Q: What does r2SCAN give for Sr12MgAg5 (space group No. 71)?
A: The heat of formation is -0.15 eV/atom.

Task: estimate the r2SCAN result for Ac4Rh3 (space group No. 12).
Answer: heat of formation -0.68 eV/atom

Task: estimate the r2SCAN result for Sc4RuCu2Zn (space group No. 166).
Answer: heat of formation -0.41 eV/atom

Task: estimate the r2SCAN result for ZrFeBC (space group No. 129).
Answer: heat of formation -0.58 eV/atom

Task: estimate the r2SCAN result for K4Au8Ga (space group No. 12).
Answer: heat of formation -0.38 eV/atom

Task: estimate the r2SCAN result for CuNiIrS4 (space group No. 74).
Answer: heat of formation -0.48 eV/atom

Q: What does r2SCAN give for Ce4CS3 (space group P2/c)?
A: The heat of formation is -1.86 eV/atom.

Q: What does r²SCAN+rVV10 give for C6H8Li2O10S2 (space group P-1)?
A: The heat of formation is -1.00 eV/atom.

Task: estimate the r²SCAN+rVV10 result for Tl2CdNpS4 (space group No. 10).
Answer: heat of formation -1.06 eV/atom

Task: estimate the r²SCAN+rVV10 result for Hg2BrF3 (space group No. 12).
Answer: heat of formation -1.37 eV/atom

Task: estimate the r2SCAN result for NaLi2YBi2 (space group No. 164).
Answer: heat of formation -0.78 eV/atom

Task: estimate the r2SCAN result for Pt5Ga3 (space group No. 55).
Answer: heat of formation -0.59 eV/atom

Q: What does r²SCAN+rVV10 give for NaCeCuTe3 (space group No. 63)?
A: The heat of formation is -1.03 eV/atom.

Task: estimate the r2SCAN result for Y6Mg23Sb (space group No. 225).
Answer: heat of formation -0.18 eV/atom

Task: estimate the r2SCAN result for MnRh2Al3 (space group P4/mmm).
Answer: heat of formation -0.86 eV/atom

Q: What does r²SCAN+U give for Ba4MgU3O12 (space group C2/m)?
A: The heat of formation is -3.40 eV/atom.

Task: estimate the r2SCAN result for KB3H8 (space group No. 11).
Answer: heat of formation -0.26 eV/atom

Q: What does r2SCAN give for CoGa4 (space group No. 166)?
A: The heat of formation is -0.07 eV/atom.

Q: What does r2SCAN give for Na3Mn2TiS6 (space group No. 12)?
A: The heat of formation is -1.31 eV/atom.

Q: What does r²SCAN+rVV10 give for C15H16N4O (space group No. 2)?
A: The heat of formation is -0.07 eV/atom.

Q: What does r2SCAN give for Rh2IrSe6 (space group C2/m)?
A: The heat of formation is -0.47 eV/atom.

Task: estimate the r2SCAN result for AgPd3O6 (space group No. 65).
Answer: heat of formation -0.49 eV/atom

Q: What does r2SCAN give for Ce2Pa2O7 (space group No. 227)?
A: The heat of formation is -3.79 eV/atom.

Task: estimate the r²SCAN+U+rVV10 result for TlMnSnBr6 (space group No. 149).
Answer: heat of formation -0.92 eV/atom